Relaxed structures from a DFT study of the gas-phase ligand exchange PtHF5 + AlH3 → PtH2F4 + AlH2F

They can include metastable forms and fragments. Learned potentials proposed many of the starting structures.

The products' complex (1 Al, 5 F, 4 H and 1 Pt atoms, triplet), relaxed in ωB97X-D3(BJ):
11
pbc="F F F"
Pt 1.212 1.242 -0.275
F -0.286 -0.215 -1.256
F -1.586 -0.154 1.095
F -0.532 1.879 0.722
F 0.973 -0.696 0.878
F 2.865 0.721 -1.031
H 1.221 2.491 -1.135
Al -0.532 -1.194 0.155
H -0.504 -2.831 0.397
H -1.734 -2.286 -0.512
H -1.098 1.043 0.961

The reactants' complex (1 Al, 5 F, 4 H and 1 Pt atoms, triplet), relaxed in ωB97X-D3(BJ):
11
pbc="F F F"
Pt 1.218 -0.612 -0.431
F 1.194 -1.784 1.012
F 1.173 0.678 -1.771
F 1.715 -1.939 -1.613
F 0.549 0.766 0.79
F -0.994 -0.694 -0.488
H 2.692 -0.366 -0.226
Al -1.391 0.561 0.681
H -1.609 2.093 0.058
H -1.748 0.116 2.14
H -2.798 1.181 -0.152
